Calculated properties

| Formula | Symmetry | System | Functional | Remark | Result | experiment |
|---|---|---|---|---|---|---|
| Fe2Ni2Ir | Pmma | - | DFT-r2SCAN | - | largest atomic moment 3.25 μB; magnetisation 1.67 T; size of the spin polarisation at Fermi level 69 %; lead of parallel spins over the best other order 13 meV per magnetic atom | - |
| Ba2AgTaO5 | Cmmm | - | DFT-r2SCAN | - | net moment 0.00 μB per atom | - |
| Sc2Zr2O7 | Amm2 | - | DFT-r2SCAN | - | density 4.96 g/cm³; energy above competing phases 95 meV/atom; cohesive energy 7.27 eV/atom | - |
| Ru2CuSn | Pma2 | - | DFT-r2SCAN | - | density 10.91 g/cm³; energy above competing phases 87 meV/atom; cohesive energy 4.91 eV/atom; states at Fermi level 0.44 per eV per atom | - |
| Cu5C2S | P1 | - | DFT-r2SCAN | - | net moment 0.00 μB per atom | - |
| KNa2LiGe2Si2 | Pnma | (001) slab | DFT-r2SCAN | - | surface energy 0.26 J/m² | - |
| Rb2Au3In | Pmma | (001) slab | DFT-r2SCAN | - | work function 3.17 eV | - |
| CsLiMnS2 | I-4m2 | (001) slab | DFT-r2SCAN | - | surface energy 0.30 J/m² | - |
| HfIn | Cmcm | spin-restricted | DFT-r2SCAN | - | energy of formation -0.20 eV per atom | - |
| Ni2GaAlS5 | P4/nmm | - | r2SCAN+rVV10 | - | energy of formation -0.66 eV per atom | - |
| PrCoH | I4_1/amd | - | DFT-r2SCAN | - | energy of formation -0.22 eV per atom | - |
| B2 TiBe | - | (210) slab | DFT-r2SCAN | - | surface energy 2.83 J/m² | - |
| barium disulfide (BaS2) | I4/mmm | - | DFT-r2SCAN | - | density 3.86 g/cm³; energy above competing phases 60 meV/atom; cohesive energy 4.25 eV/atom | BaS2 (YbS2 type, C2/c): density 3.84 g/cm³ (single crystal, X-ray density, X-ray diffraction) |
| Nb3Mn3ZnSi2 | Pnma | (101) surface | DFT-r2SCAN | - | surface energy 2.39 J/m² | - |
| Sc4B | R-3m | - | DFT-r2SCAN | - | density 3.13 g/cm³; energy above competing phases 15 meV/atom; cohesive energy 4.72 eV/atom; states at Fermi level 0.61 per eV per atom | - |
| copper oxyselenite (Cu2O(SeO3)) | P4_1 | - | r2SCAN+U | - | lead of the best altermagnetic order over the best other 1.1 meV per magnetic atom; mean altermagnetic splitting 0.072 eV; largest altermagnetic splitting 0.30 eV | - |
| Ti4O5 | I4/m | - | r2SCAN+U | - | volume 10.6 Å³ per atom | - |
| ordered Sc0.6In0.4N | C2/m | - | DFT-r2SCAN | - | energy of formation -1.24 eV per atom | - |
| Na4AlNH4 | P3m1 | - | r2SCAN+rVV10 | - | volume 12.3 Å³ per atom | - |
| FeHgSn2 | P-3m1 | - | DFT-r2SCAN | the magnetic order is undecided | largest atomic moment 2.67 μB; magnetisation 0.00 T; size of the spin polarisation at Fermi level 11 %; lead of parallel spins over the best other order -3 meV per magnetic atom | - |
| CuIn3Sb2Te2 | P-4m2 | - | r2SCAN+rVV10 | - | shear modulus 22 GPa; Young's modulus 56 GPa | - |
| ScTi4N5 | C2/m | - | DFT-r2SCAN | - | net moment 0.00 μB per atom | - |
| Mn2VS3 | R-3c | - | r2SCAN+rVV10 | - | largest atomic moment 4.17 μB; magnetisation 0.00 T; lead of parallel spins over the best other order -234 meV per magnetic atom | - |
| FeAu | P4/mmm | - | DFT-r2SCAN | - | energy of formation 0.11 eV per atom | - |